Q: What does r2SCAN meta-GGA give for ScCoIr2B2 (Cccm) (+2% biaxial strain in the (010) plane)?
A: The volume is 12.3 Å³/atom.

Task: estimate the PET-MAD-S 1.6 (machine-learned potential) result for ZrIn3 (I4/mmm) (-1.2% (001) biaxial strain).
Answer: volume 21.8 Å³/atom

Q: What does rVV10 give for CuPS4 (P-1)?
A: The volume is 24.1 Å³/atom.

Task: estimate the HSE06 hybrid DFT result for HfScCu (P4/mmm).
Answer: volume 19.4 Å³/atom